Relaxed structures from a DFT study of these cases:
- an N vacancy with added H near the interface of pseudomorphic Al0.25Ga0.75N on GaN(0001)
- an N vacancy near the interface of pseudomorphic Al0.25Ga0.75N on GaN(0001)

They can include metastable forms and reference structures, such as a clean host or a free molecule. Learned potentials proposed many of the starting structures, and made any amorphous part.

A periodic cell (Al20Ga140HN159, charge -1, net moment 1 μB), relaxed in r2SCAN:
320
Lattice="12.7344 0 0 0 11.0283 0 0 0 25.7721" pbc="T T T"
N 3.18 1.841 0.662
N 6.363 1.843 0.708
N 9.546 1.841 0.662
N 12.73 1.843 0.706
N 1.586 4.598 0.707
N 4.774 4.598 0.708
N 7.953 4.598 0.708
N 11.14 4.597 0.706
N 3.18 7.358 0.708
N 6.364 7.357 0.663
N 9.546 7.358 0.708
N 12.73 7.356 0.662
N 1.59 10.112 0.706
N 4.771 10.111 0.708
N 7.956 10.111 0.709
N 11.136 10.111 0.707
Ga 1.592 0.925 1.33
Ga 4.767 0.925 1.332
Ga 7.959 0.925 1.333
Ga 11.133 0.925 1.331
Ga 3.18 3.674 1.33
Ga 6.364 3.679 1.344
Ga 9.546 3.673 1.331
Ga 12.73 3.679 1.342
Ga 1.583 6.44 1.33
Ga 4.777 6.44 1.332
Ga 7.95 6.44 1.333
Ga 11.143 6.439 1.33
Ga 3.18 9.195 1.344
Ga 6.363 9.188 1.335
Ga 9.546 9.193 1.345
Ga 12.73 9.188 1.33
N 1.59 0.923 3.283
N 4.772 0.923 3.286
N 7.956 0.922 3.287
N 11.136 0.923 3.285
N 3.183 3.678 3.284
N 6.366 3.679 3.293
N 9.547 3.677 3.285
N 12.731 3.68 3.291
N 1.588 6.44 3.284
N 4.777 6.44 3.285
N 7.954 6.438 3.287
N 11.14 6.439 3.284
N 3.182 9.196 3.293
N 6.364 9.192 3.29
N 9.546 9.194 3.295
N 12.731 9.194 3.283
Ga 3.182 1.84 3.923
Ga 6.364 1.841 3.929
Ga 9.546 1.841 3.928
Ga 12.731 1.84 3.922
Ga 1.591 4.601 3.921
Ga 4.775 4.601 3.922
Ga 7.957 4.6 3.927
Ga 11.138 4.6 3.922
Ga 3.184 7.358 3.923
Ga 6.365 7.356 3.933
Ga 9.547 7.355 3.927
Ga 12.73 7.358 3.924
Ga 1.588 10.113 3.925
Ga 4.774 10.114 3.93
Ga 7.955 10.113 3.931
Ga 11.14 10.112 3.926
N 3.184 1.838 5.87
N 6.365 1.842 5.881
N 9.545 1.84 5.876
N 12.732 1.838 5.872
N 1.595 4.603 5.871
N 4.78 4.603 5.872
N 7.957 4.601 5.878
N 11.138 4.601 5.872
N 3.188 7.362 5.873
N 6.368 7.357 5.884
N 9.548 7.356 5.878
N 12.73 7.361 5.871
N 1.589 10.112 5.876
N 4.775 10.115 5.883
N 7.957 10.113 5.883
N 11.139 10.11 5.878
Ga 1.592 0.922 6.513
Ga 4.773 0.924 6.525
Ga 7.955 0.922 6.525
Ga 11.137 0.92 6.514
Ga 3.191 3.677 6.501
Ga 6.367 3.681 6.523
Ga 9.547 3.678 6.515
Ga 12.733 3.68 6.505
Ga 1.592 6.449 6.502
Ga 4.774 6.438 6.521
Ga 7.959 6.437 6.526
Ga 11.142 6.44 6.514
Ga 3.181 9.198 6.525
Ga 6.365 9.195 6.527
Ga 9.549 9.192 6.527
Ga 12.732 9.196 6.524
N 3.203 3.673 8.441
N 1.595 6.462 8.441
N 1.594 0.923 8.459
N 4.772 0.925 8.475
N 7.953 0.919 8.476
N 11.132 0.918 8.46
N 0.004 3.682 8.451
N 6.37 3.68 8.475
N 9.547 3.675 8.461
N 4.775 6.44 8.471
N 7.962 6.436 8.477
N 11.145 6.441 8.461
N 3.18 9.203 8.478
N 6.364 9.194 8.478
N 9.549 9.188 8.48
N 12.733 9.197 8.475
Ga 1.618 4.617 9.045
Ga 3.177 1.847 9.114
Ga 6.364 1.841 9.12
Ga 9.547 1.84 9.115
Ga 12.729 1.835 9.085
Ga 4.776 4.601 9.115
Ga 7.963 4.597 9.12
Ga 11.138 4.599 9.089
Ga 9.557 7.348 9.127
Ga 0.001 7.355 9.114
Ga 3.184 7.363 9.115
Ga 6.369 7.355 9.117
Ga 1.585 10.122 9.126
Ga 4.774 10.118 9.121
Ga 7.958 10.11 9.123
Ga 11.141 10.113 9.122
N 12.717 1.825 11.025
N 1.649 4.638 10.95
N 11.13 4.591 11.031
N 6.358 1.839 11.073
N 9.539 1.834 11.059
N 3.166 1.852 11.065
N 4.781 4.607 11.066
N 7.965 4.594 11.069
N 0.001 7.348 11.065
N 9.564 7.335 11.08
N 3.191 7.374 11.066
N 6.373 7.357 11.067
N 1.577 10.13 11.081
N 4.774 10.124 11.073
N 7.957 10.105 11.076
N 11.139 10.107 11.07
Ga 0.032 3.69 11.588
Ga 4.754 0.936 11.716
Ga 7.952 0.918 11.716
Ga 11.131 0.922 11.724
Ga 1.56 0.952 11.733
Ga 3.172 3.7 11.703
Ga 6.367 3.682 11.705
Ga 9.558 3.668 11.726
Ga 1.603 6.432 11.701
Ga 4.776 6.445 11.711
Ga 7.962 6.429 11.716
Ga 11.159 6.399 11.734
Ga 3.173 9.212 11.707
Ga 6.361 9.193 11.715
Ga 9.553 9.176 11.711
Ga 12.727 9.184 11.719
H 0.611 4.098 13.064
N 6.351 3.679 13.649
N 7.947 0.911 13.674
N 11.036 0.875 13.668
N 1.513 1.044 13.689
N 4.7 0.958 13.675
N 9.491 3.61 13.67
N 3.198 3.67 13.667
N 11.221 6.316 13.691
N 7.924 6.44 13.675
N 1.601 6.508 13.662
N 4.806 6.474 13.672
N 9.543 9.127 13.656
N 12.717 9.139 13.677
N 3.155 9.25 13.652
N 6.348 9.157 13.674
Ga 6.337 1.841 14.286
Al 9.509 1.814 14.271
Al 3.127 1.876 14.276
Ga 12.53 2.041 14.322
Ga 11.248 4.328 14.342
Ga 1.607 4.648 14.315
Ga 4.774 4.612 14.288
Ga 7.951 4.584 14.291
Al 0.006 7.318 14.277
Ga 9.587 7.272 14.287
Ga 3.189 7.404 14.287
Al 6.37 7.356 14.276
Ga 4.76 10.134 14.287
Ga 7.957 10.082 14.286
Ga 11.122 10.084 14.291
Ga 1.538 10.175 14.285
N 3.167 1.848 16.176
N 9.531 1.831 16.175
N 6.352 1.876 16.247
N 4.803 4.586 16.25
N 3.184 7.405 16.249
N 6.364 7.354 16.172
N 9.548 7.376 16.246
N 12.731 7.35 16.177
N 1.61 10.101 16.244
N 4.737 10.101 16.247
N 7.981 10.085 16.247
N 12.711 1.856 16.313
N 1.576 4.597 16.294
N 7.914 4.575 16.253
N 11.143 4.576 16.323
N 11.097 10.081 16.253
Ga 1.576 0.929 16.85
Ga 4.751 0.932 16.845
Ga 7.949 0.918 16.845
Al 6.357 3.679 16.846
Al 12.726 3.676 16.844
Ga 4.775 6.444 16.848
Ga 7.949 6.432 16.847
Al 3.172 9.204 16.84
Ga 6.356 9.185 16.845
Al 9.541 9.178 16.841
Ga 12.725 9.183 16.844
Ga 11.117 0.912 16.86
Ga 3.184 3.675 16.863
Ga 9.532 3.662 16.864
Ga 11.143 6.427 16.853
Ga 1.586 6.454 16.863
N 6.358 3.677 18.741
N 3.175 9.197 18.737
N 9.539 9.187 18.738
N 1.622 0.939 18.819
N 4.733 0.941 18.808
N 7.978 0.936 18.809
N 11.091 0.933 18.824
N 3.183 3.639 18.823
N 9.534 3.632 18.827
N -0.001 3.68 18.753
N 1.555 6.464 18.823
N 4.802 6.456 18.81
N 7.918 6.452 18.81
N 11.17 6.46 18.821
N 6.357 9.153 18.807
N 12.727 9.155 18.81
Al 3.176 1.839 19.414
Ga 6.357 1.846 19.408
Al 9.537 1.835 19.416
Ga 12.725 1.846 19.401
Ga 1.581 4.596 19.408
Ga 4.776 4.596 19.413
Ga 7.944 4.592 19.413
Ga 11.141 4.592 19.401
Ga 3.179 7.367 19.411
Al 6.361 7.354 19.407
Ga 9.544 7.358 19.41
Al 12.727 7.358 19.414
Ga 1.589 10.11 19.409
Ga 4.761 10.11 19.406
Ga 7.956 10.105 19.406
Ga 11.126 10.103 19.41
N 3.178 1.84 21.305
N 9.54 1.838 21.307
N 6.361 7.355 21.299
N 12.728 7.356 21.305
N 6.36 1.879 21.37
N 12.726 1.877 21.369
N 1.554 4.58 21.373
N 4.803 4.58 21.374
N 7.917 4.579 21.374
N 11.167 4.578 21.37
N 3.18 7.395 21.372
N 9.542 7.392 21.372
N 1.618 10.092 21.372
N 4.736 10.093 21.368
N 7.984 10.091 21.369
N 11.102 10.089 21.372
Ga 1.589 0.925 21.968
Ga 4.762 0.925 21.97
Ga 7.956 0.923 21.971
Ga 11.129 0.924 21.967
Ga 3.177 3.672 21.969
Al 6.36 3.678 21.973
Ga 9.544 3.671 21.968
Al 12.727 3.678 21.966
Ga 1.58 6.44 21.969
Ga 4.777 6.441 21.971
Ga 7.945 6.439 21.97
Ga 11.142 6.438 21.968
Al 3.177 9.194 21.971
Ga 6.36 9.185 21.968
Al 9.543 9.191 21.971
Ga 12.727 9.185 21.971
N 1.621 0.942 23.927
N 4.735 0.941 23.928
N 7.987 0.941 23.929
N 11.101 0.941 23.927
N 3.179 3.639 23.928
N 9.544 3.638 23.928
N 6.361 3.678 23.866
N 12.729 3.679 23.862
N 1.552 6.457 23.928
N 4.806 6.457 23.929
N 7.918 6.456 23.928
N 11.171 6.456 23.927
N 3.179 9.194 23.865
N 6.361 9.153 23.927
N 9.544 9.193 23.865
N 12.728 9.153 23.929
Al 3.178 1.841 24.536
Ga 6.362 1.845 24.529
Al 9.545 1.841 24.535
Ga 12.728 1.845 24.525
Ga 1.582 4.596 24.525
Ga 4.774 4.596 24.527
Ga 7.95 4.596 24.527
Ga 11.141 4.596 24.525
Ga 3.179 7.36 24.527
Al 6.362 7.356 24.537
Ga 9.545 7.359 24.527
Al 12.729 7.355 24.535
Ga 1.59 10.111 24.526
Ga 4.767 10.11 24.528
Ga 7.957 10.109 24.529
Ga 11.133 10.11 24.527

A periodic cell (Al20Ga140HN159, charge -1, net moment 1 μB), relaxed in r2SCAN:
320
Lattice="12.7344 0 0 0 11.0283 0 0 0 25.7721" pbc="T T T"
N 3.18 1.841 0.66
N 6.364 1.842 0.707
N 9.548 1.841 0.66
N 12.731 1.842 0.705
N 1.587 4.596 0.705
N 4.774 4.596 0.707
N 7.954 4.596 0.707
N 11.141 4.596 0.705
N 3.18 7.356 0.706
N 6.364 7.354 0.664
N 9.548 7.356 0.707
N 12.731 7.354 0.659
N 1.59 10.11 0.706
N 4.77 10.111 0.706
N 7.958 10.111 0.707
N 11.138 10.11 0.707
Ga 1.593 0.924 1.332
Ga 4.767 0.924 1.333
Ga 7.961 0.924 1.333
Ga 11.134 0.924 1.333
Ga 3.18 3.672 1.332
Ga 6.364 3.678 1.346
Ga 9.548 3.672 1.333
Ga 12.731 3.678 1.344
Ga 1.583 6.438 1.332
Ga 4.777 6.438 1.334
Ga 7.952 6.438 1.335
Ga 11.145 6.438 1.333
Ga 3.18 9.191 1.344
Ga 6.364 9.186 1.334
Ga 9.548 9.191 1.345
Ga 12.731 9.185 1.332
N 1.592 0.915 3.286
N 4.772 0.916 3.286
N 7.958 0.916 3.287
N 11.137 0.915 3.287
N 3.181 3.671 3.286
N 6.365 3.673 3.296
N 9.549 3.671 3.286
N 12.732 3.672 3.293
N 1.587 6.429 3.287
N 4.775 6.43 3.289
N 7.955 6.429 3.29
N 11.142 6.429 3.287
N 3.182 9.184 3.294
N 6.365 9.184 3.288
N 9.547 9.184 3.295
N 12.732 9.181 3.286
Ga 3.182 1.835 3.93
Ga 6.365 1.833 3.929
Ga 9.548 1.835 3.932
Ga 12.732 1.832 3.927
Ga 1.59 4.59 3.929
Ga 4.772 4.59 3.931
Ga 7.959 4.59 3.933
Ga 11.14 4.59 3.93
Ga 3.18 7.345 3.931
Ga 6.365 7.347 3.933
Ga 9.55 7.344 3.933
Ga 12.732 7.344 3.936
Ga 1.588 10.103 3.925
Ga 4.774 10.105 3.928
Ga 7.956 10.105 3.929
Ga 11.141 10.102 3.926
N 3.184 1.83 5.878
N 6.366 1.828 5.881
N 9.547 1.832 5.881
N 12.733 1.825 5.877
N 1.59 4.584 5.88
N 4.773 4.585 5.883
N 7.961 4.584 5.886
N 11.142 4.583 5.88
N 3.18 7.338 5.883
N 6.367 7.342 5.884
N 9.553 7.336 5.886
N 12.732 7.335 5.887
N 1.59 10.094 5.875
N 4.774 10.099 5.88
N 7.958 10.099 5.881
N 11.141 10.093 5.876
Ga 1.594 0.904 6.513
Ga 4.774 0.909 6.523
Ga 7.957 0.909 6.523
Ga 11.137 0.904 6.514
Ga -0.001 3.664 6.526
Ga 3.179 3.667 6.529
Ga 6.366 3.666 6.527
Ga 9.556 3.668 6.535
Ga 1.59 6.417 6.534
Ga 4.774 6.422 6.525
Ga 7.958 6.422 6.527
Ga 11.142 6.413 6.539
Ga 3.182 9.177 6.523
Ga 6.365 9.181 6.524
Ga 9.549 9.175 6.524
Ga 12.733 9.175 6.522
N 1.602 0.893 8.454
N 4.776 0.906 8.472
N 7.955 0.905 8.472
N 11.129 0.893 8.454
N 0.002 3.65 8.47
N 3.178 3.665 8.479
N 6.368 3.664 8.479
N 9.562 3.667 8.488
N 1.589 6.408 8.484
N 4.776 6.419 8.474
N 7.957 6.418 8.476
N 11.144 6.4 8.492
N 3.185 9.171 8.473
N 6.366 9.177 8.474
N 9.546 9.167 8.474
N 12.733 9.168 8.47
Ga -0.001 1.802 9.089
Ga 3.18 1.825 9.113
Ga 6.366 1.824 9.118
Ga 9.55 1.824 9.114
Ga 4.77 4.582 9.121
Ga 7.965 4.581 9.124
Ga 3.181 7.331 9.12
Ga 6.367 7.339 9.117
Ga 9.553 7.327 9.124
Ga 12.733 7.331 9.126
Ga 1.59 10.09 9.112
Ga 4.774 10.097 9.116
Ga 7.958 10.095 9.117
Ga 11.141 10.088 9.111
Ga 1.577 4.566 9.152
Ga 11.168 4.559 9.17
N 12.731 1.732 10.996
N 3.182 1.827 11.059
N 6.365 1.827 11.069
N 9.544 1.826 11.058
N 11.191 4.539 11.134
N 1.567 4.558 11.103
N 4.772 4.586 11.072
N 7.966 4.584 11.073
N 3.185 7.331 11.067
N 6.367 7.344 11.066
N 9.553 7.32 11.073
N 12.731 7.328 11.072
N 1.593 10.073 11.059
N 4.776 10.102 11.067
N 7.955 10.098 11.068
N 11.134 10.069 11.056
Ga 1.593 0.886 11.696
Ga 4.768 0.916 11.711
Ga 7.959 0.913 11.712
Ga 11.13 0.882 11.689
Ga 3.171 3.666 11.722
Ga 6.367 3.669 11.701
Ga 9.565 3.662 11.728
Ga 1.587 6.407 11.719
Ga 4.776 6.424 11.714
Ga 7.956 6.421 11.717
Ga 11.15 6.394 11.732
Ga 3.184 9.173 11.7
Ga 6.364 9.182 11.711
Ga 9.547 9.165 11.701
Ga 12.731 9.165 11.71
Ga 0.03 3.496 11.902
N 1.624 0.928 13.648
N 11.065 0.902 13.639
N 6.358 3.686 13.646
N 3.191 9.218 13.644
N 9.531 9.196 13.645
N 7.973 0.948 13.67
N 4.74 0.955 13.668
N 9.495 3.65 13.68
N 3.213 3.658 13.678
N 1.6 6.524 13.666
N 4.811 6.466 13.674
N 7.912 6.462 13.676
N 11.136 6.481 13.681
N 6.36 9.168 13.671
N 12.726 9.151 13.668
Ga 12.686 2.007 14.058
Al 9.546 1.846 14.263
Al 3.163 1.851 14.262
Ga 6.358 1.853 14.286
H 0.003 4.592 14.325
Ga 4.785 4.611 14.294
Ga 7.932 4.609 14.295
Ga 1.643 4.664 14.307
Al 12.729 7.346 14.275
Ga 3.201 7.395 14.288
Al 6.363 7.37 14.276
Ga 9.532 7.371 14.289
Ga 1.577 10.127 14.274
Ga 4.771 10.134 14.282
Ga 7.953 10.125 14.282
Ga 11.137 10.113 14.274
Ga 11.082 4.608 14.355
N 12.727 1.955 16.129
N 3.183 1.863 16.161
N 6.36 1.896 16.247
N 9.536 1.862 16.163
N 3.187 7.423 16.25
N 6.362 7.375 16.173
N 12.728 7.368 16.175
N 1.613 10.12 16.237
N 4.741 10.115 16.243
N 7.981 10.114 16.243
N 11.108 10.119 16.238
N 1.602 4.616 16.292
N 4.809 4.603 16.253
N 7.909 4.601 16.255
N 11.112 4.621 16.328
N 9.536 7.421 16.251
Ga 4.759 0.945 16.841
Ga 7.96 0.943 16.841
Ga 1.565 0.974 16.785
Ga 11.154 0.973 16.786
Al 6.359 3.697 16.849
Al 12.726 3.728 16.808
Ga 4.776 6.461 16.85
Al 3.175 9.224 16.838
Ga 6.361 9.206 16.844
Al 9.546 9.222 16.839
Ga 12.729 9.207 16.834
Ga 3.193 3.688 16.858
Ga 9.521 3.685 16.869
Ga 1.59 6.47 16.855
Ga 7.947 6.46 16.851
Ga 11.131 6.475 16.864
N 6.36 3.695 18.743
N 12.73 3.701 18.72
N 3.178 9.216 18.734
N 9.544 9.215 18.735
N 1.612 0.968 18.77
N 4.736 0.957 18.803
N 7.985 0.956 18.804
N 11.111 0.968 18.77
N 3.187 3.655 18.818
N 9.533 3.653 18.826
N 1.555 6.482 18.817
N 4.803 6.473 18.811
N 7.92 6.473 18.813
N 11.169 6.485 18.824
N 6.361 9.171 18.806
N 12.729 9.175 18.799
Al 3.173 1.854 19.395
Ga 6.361 1.862 19.405
Al 9.549 1.852 19.398
Ga 12.729 1.872 19.387
Ga 1.581 4.612 19.393
Ga 4.776 4.612 19.412
Ga 7.944 4.612 19.415
Ga 11.142 4.612 19.392
Ga 3.179 7.384 19.407
Al 6.362 7.372 19.408
Ga 9.544 7.385 19.411
Al 12.73 7.38 19.41
Ga 1.589 10.139 19.387
Ga 4.764 10.126 19.403
Ga 7.958 10.126 19.404
Ga 11.135 10.137 19.387
N 3.176 1.85 21.29
N 9.548 1.848 21.292
N 6.362 7.368 21.299
N 12.731 7.371 21.301
N 6.362 1.89 21.367
N 12.729 1.892 21.355
N 1.554 4.592 21.361
N 4.804 4.592 21.372
N 7.919 4.592 21.374
N 11.171 4.591 21.36
N 3.18 7.407 21.369
N 9.544 7.407 21.371
N 1.62 10.109 21.355
N 4.738 10.105 21.365
N 7.986 10.105 21.366
N 11.105 10.109 21.355
Ga 1.591 0.938 21.961
Ga 4.762 0.937 21.964
Ga 7.962 0.937 21.965
Ga 11.134 0.937 21.962
Ga 3.176 3.682 21.961
Al 6.362 3.69 21.972
Ga 9.548 3.681 21.961
Al 12.729 3.691 21.96
Ga 1.581 6.451 21.963
Ga 4.777 6.452 21.969
Ga 7.947 6.452 21.971
Ga 11.144 6.451 21.962
Al 3.177 9.207 21.964
Ga 6.362 9.198 21.968
Al 9.548 9.208 21.965
Ga 12.73 9.202 21.96
N 1.622 0.949 23.921
N 4.736 0.948 23.924
N 7.99 0.948 23.924
N 11.105 0.948 23.922
N 3.179 3.644 23.922
N 9.547 3.644 23.922
N 6.363 3.684 23.865
N 12.73 3.685 23.857
N 1.553 6.462 23.923
N 4.806 6.463 23.928
N 7.92 6.463 23.928
N 11.173 6.462 23.923
N 3.178 9.2 23.86
N 6.363 9.159 23.926
N 9.548 9.201 23.86
N 12.73 9.16 23.921
Al 3.179 1.846 24.533
Ga 6.363 1.85 24.527
Al 9.548 1.846 24.533
Ga 12.73 1.852 24.524
Ga 1.584 4.601 24.523
Ga 4.774 4.601 24.526
Ga 7.952 4.601 24.526
Ga 11.142 4.601 24.523
Ga 3.179 7.365 24.525
Al 6.363 7.36 24.538
Ga 9.548 7.365 24.525
Al 12.73 7.361 24.531
Ga 1.591 10.116 24.525
Ga 4.767 10.116 24.525
Ga 7.959 10.116 24.526
Ga 11.136 10.116 24.525

A periodic cell (Al20Ga140HN159, charge +4), relaxed in r2SCAN:
320
Lattice="12.7344 0 0 0 11.0283 0 0 0 25.7721" pbc="T T T"
N -0.001 1.842 0.73
N 3.182 1.839 0.682
N 6.366 1.84 0.728
N 9.551 1.839 0.683
N 1.588 4.595 0.728
N 4.774 4.595 0.728
N 7.957 4.595 0.728
N 11.144 4.595 0.73
N 3.181 7.354 0.726
N 6.366 7.353 0.681
N 9.552 7.354 0.727
N 12.733 7.352 0.681
N 1.592 10.11 0.726
N 4.773 10.109 0.725
N 7.96 10.108 0.726
N 11.14 10.11 0.728
Ga 1.596 0.923 1.349
Ga 4.769 0.922 1.347
Ga 7.963 0.922 1.347
Ga 11.137 0.923 1.35
Ga 3.182 3.671 1.35
Ga 1.586 6.437 1.349
Ga 4.779 6.438 1.347
Ga 7.952 6.438 1.347
Ga -0.001 9.185 1.346
Ga 6.366 9.185 1.347
Ga -0.001 3.677 1.365
Ga 6.366 3.677 1.359
Ga 9.55 3.671 1.351
Ga 11.147 6.437 1.351
Ga 3.183 9.191 1.357
Ga 9.55 9.191 1.359
N 1.591 0.924 3.308
N 4.773 0.923 3.303
N 7.96 0.923 3.303
N 11.142 0.924 3.309
N -0.001 3.679 3.321
N 3.182 3.678 3.308
N 6.367 3.679 3.311
N 9.552 3.678 3.31
N 1.59 6.436 3.309
N 4.777 6.438 3.303
N 7.956 6.437 3.303
N 11.143 6.435 3.31
N 0 9.191 3.303
N 3.184 9.194 3.309
N 6.367 9.191 3.303
N 9.55 9.193 3.311
Ga 0 1.84 3.933
Ga 3.185 1.84 3.928
Ga 6.367 1.84 3.926
Ga 9.548 1.84 3.929
Ga 1.593 4.598 3.932
Ga 4.776 4.6 3.925
Ga 7.957 4.6 3.925
Ga 11.141 4.598 3.934
Ga 0 7.357 3.928
Ga 3.186 7.356 3.924
Ga 6.367 7.356 3.929
Ga 9.548 7.355 3.926
Ga 1.592 10.111 3.925
Ga 4.777 10.113 3.926
Ga 7.957 10.113 3.927
Ga 11.143 10.111 3.925
N 0 1.844 5.911
N 3.187 1.841 5.892
N 6.368 1.843 5.89
N 9.548 1.842 5.894
N 1.591 4.599 5.91
N 4.778 4.602 5.889
N 7.957 4.601 5.891
N 11.144 4.6 5.912
N 0 7.36 5.894
N 3.188 7.358 5.889
N 6.367 7.358 5.891
N 9.548 7.358 5.892
N 1.593 10.112 5.89
N 4.777 10.114 5.89
N 7.958 10.115 5.89
N 11.142 10.112 5.89
Ga 1.602 0.918 6.497
Ga 4.78 0.921 6.505
Ga 7.954 0.921 6.506
Ga 11.134 0.918 6.497
Ga 0.001 3.681 6.509
Ga 3.195 3.677 6.496
Ga 6.367 3.679 6.504
Ga 9.54 3.677 6.498
Ga 1.596 6.449 6.495
Ga 4.778 6.439 6.505
Ga 7.956 6.439 6.504
Ga 11.14 6.45 6.497
Ga 0 9.2 6.504
Ga 3.188 9.196 6.505
Ga 6.367 9.195 6.507
Ga 9.547 9.198 6.504
N 1.605 0.916 8.474
N 4.779 0.924 8.475
N 7.957 0.925 8.477
N 11.131 0.916 8.476
N 3.199 3.677 8.473
N 6.368 3.679 8.478
N 9.537 3.677 8.478
N 4.778 6.439 8.476
N 7.957 6.439 8.475
N 1.598 6.456 8.471
N 11.14 6.457 8.477
N 0.001 9.202 8.476
N 3.189 9.199 8.478
N 6.368 9.197 8.475
N 9.547 9.201 8.478
N 0.001 3.683 8.55
Ga 0.001 1.79 9.031
Ga 1.642 4.63 9.028
Ga 11.098 4.629 9.028
Ga 3.196 1.839 9.085
Ga 6.367 1.841 9.09
Ga 9.541 1.837 9.086
Ga 4.787 4.607 9.086
Ga 7.947 4.607 9.085
Ga 0.006 7.37 9.078
Ga 3.199 7.367 9.087
Ga 6.367 7.363 9.088
Ga 9.535 7.369 9.081
Ga 1.599 10.106 9.088
Ga 4.783 10.118 9.09
Ga 7.952 10.118 9.091
Ga 11.139 10.106 9.089
N 0.001 1.819 11.072
N 3.187 1.844 11.061
N 6.368 1.841 11.064
N 9.551 1.844 11.067
N 1.618 4.618 11.066
N 4.776 4.606 11.063
N 7.959 4.606 11.065
N 11.122 4.621 11.083
N 0.01 7.368 11.055
N 3.189 7.358 11.063
N 6.369 7.361 11.059
N 9.543 7.364 11.057
N 1.593 10.118 11.065
N 4.782 10.12 11.062
N 7.954 10.122 11.065
N 11.147 10.118 11.069
Ga 0.005 3.685 11.183
Ga 11.143 6.486 11.638
Ga 1.615 0.917 11.669
Ga 4.782 0.921 11.688
Ga 7.95 0.922 11.688
Ga 11.126 0.918 11.673
Ga 3.205 3.671 11.663
Ga 6.365 3.676 11.659
Ga 9.526 3.671 11.654
Ga 4.784 6.444 11.679
Ga 7.951 6.446 11.677
Ga 1.599 6.464 11.665
Ga 0.005 9.206 11.683
Ga 3.196 9.201 11.661
Ga 6.367 9.196 11.686
Ga 9.541 9.205 11.661
N 3.197 3.635 13.644
N 6.37 3.664 13.623
N 1.565 6.47 13.649
N 11.179 6.518 13.62
N 3.2 9.206 13.622
N 9.539 9.21 13.625
N 1.637 0.941 13.652
N 4.744 0.946 13.661
N 11.104 0.947 13.664
N 7.995 0.95 13.666
N 9.549 3.645 13.658
N 4.811 6.454 13.657
N 7.93 6.451 13.662
N 0.005 9.167 13.663
N 6.369 9.161 13.658
Al 3.203 1.835 14.284
Ga 6.365 1.831 14.282
Al 9.535 1.838 14.277
Ga 4.831 4.611 14.273
Ga 7.903 4.61 14.268
Ga 10.859 4.817 14.255
Al 0.014 7.379 14.276
Ga 3.238 7.406 14.284
Al 6.367 7.367 14.266
Ga 9.501 7.409 14.277
Ga 1.623 10.065 14.285
Ga 4.792 10.123 14.281
Ga 7.943 10.122 14.274
Ga 11.122 10.065 14.288
Ga 0.01 1.469 14.4
Ga 1.942 4.796 14.391
N 11.417 4.616 16.062
N 3.189 1.838 16.167
N 9.538 1.839 16.174
N 0.012 1.873 16.235
N 6.366 1.875 16.241
N 1.643 4.601 16.23
N 4.79 4.59 16.221
N 7.862 4.587 16.227
N 6.368 7.347 16.158
N 0.006 7.354 16.16
N 3.189 7.399 16.23
N 9.556 7.37 16.228
N 1.627 10.093 16.233
N 4.748 10.091 16.233
N 7.989 10.068 16.228
N 11.11 10.103 16.237
H 10.826 3.808 16.275
Al 0.16 3.661 16.846
Ga 1.647 0.898 16.894
Ga 4.774 0.906 16.869
Ga 7.913 0.852 16.871
Ga 11.114 0.913 16.907
Ga 3.238 3.644 16.896
Al 6.288 3.672 16.86
Ga 4.784 6.448 16.867
Ga 1.601 6.487 16.891
Ga 7.938 6.454 16.878
Ga 11.162 6.502 16.885
Ga 0.005 9.198 16.869
Al 3.196 9.197 16.861
Ga 6.357 9.171 16.862
Al 9.548 9.188 16.86
Ga 9.095 3.455 17.055
N 0.008 3.673 18.698
N 6.365 3.675 18.735
N 3.182 9.19 18.736
N 9.553 9.182 18.735
N 1.625 0.935 18.813
N 4.742 0.936 18.807
N 7.992 0.933 18.805
N 11.11 0.937 18.821
N 3.185 3.634 18.816
N 4.807 6.45 18.805
N 7.923 6.45 18.81
N 11.174 6.435 18.794
N 1.56 6.451 18.81
N 12.733 9.146 18.803
N 6.365 9.15 18.802
N 9.521 3.623 18.853
Ga 0.006 1.842 19.443
Al 3.189 1.831 19.444
Ga 6.361 1.84 19.445
Ga 1.593 4.595 19.445
Ga 11.161 4.583 19.424
Al 0.003 7.351 19.436
Ga 3.19 7.365 19.443
Al 6.36 7.357 19.434
Ga 9.544 7.357 19.443
Ga 1.6 10.095 19.444
Ga 4.769 10.103 19.438
Ga 7.961 10.091 19.441
Ga 11.137 10.091 19.445
Al 9.547 1.8 19.476
Ga 4.778 4.598 19.45
Ga 7.91 4.618 19.489
N 3.182 1.836 21.312
N 9.549 1.829 21.329
N 6.365 7.35 21.307
N 12.73 7.347 21.304
N -0.001 1.876 21.373
N 6.367 1.874 21.379
N 1.555 4.573 21.373
N 4.806 4.574 21.381
N 7.919 4.577 21.401
N 11.172 4.567 21.356
N 3.182 7.388 21.377
N 9.551 7.385 21.375
N 1.622 10.087 21.378
N 4.741 10.088 21.376
N 7.991 10.086 21.376
N 11.11 10.087 21.378
Ga 1.599 0.92 22.003
Ga 4.766 0.919 22.003
Ga 7.958 0.915 22.011
Ga 11.14 0.916 22.009
Ga 3.181 3.664 22.004
Al 6.359 3.67 22.012
Ga 9.55 3.664 22.008
Al 12.732 3.673 21.999
Ga 1.583 6.436 22.001
Ga 4.781 6.437 22.004
Ga 7.947 6.444 22.012
Ga 11.148 6.431 21.999
Ga -0.001 9.177 22.003
Al 3.183 9.189 21.999
Ga 6.363 9.18 22.001
Al 9.55 9.187 22
N 1.623 0.939 23.942
N 4.739 0.938 23.943
N 7.991 0.937 23.947
N 11.109 0.937 23.946
N 3.18 3.636 23.943
N 9.551 3.636 23.944
N 6.364 3.674 23.887
N 12.731 3.676 23.877
N 11.176 6.449 23.938
N 1.555 6.451 23.94
N 4.808 6.452 23.943
N 7.923 6.454 23.947
N 6.365 9.149 23.941
N 12.733 9.147 23.942
N 3.181 9.189 23.879
N 9.55 9.188 23.879
Ga 0 1.843 24.557
Al 3.182 1.837 24.562
Ga 6.364 1.84 24.558
Al 9.55 1.836 24.563
Ga 1.585 4.592 24.555
Ga 4.776 4.593 24.557
Ga 7.953 4.592 24.556
Ga 11.146 4.591 24.558
Al 12.733 7.35 24.561
Ga 3.181 7.357 24.553
Al 6.365 7.353 24.563
Ga 9.552 7.356 24.555
Ga 1.595 10.106 24.553
Ga 4.769 10.106 24.553
Ga 7.962 10.104 24.555
Ga 11.137 10.104 24.556
